Simulation summary

crystal	case	functional	nearest-neighbour distance from the molecule's H to surface Cl [Å]	net charge of the adsorbed molecule by Bader charge analysis [e]
β-Si3N4(0001) with 6.0 Cl and 6.0 NH per nm²	tetrakis(dimethylamido)hafnium adsorbed, 1.50 nm² cell	r2SCAN+rVV10	2.81	0.01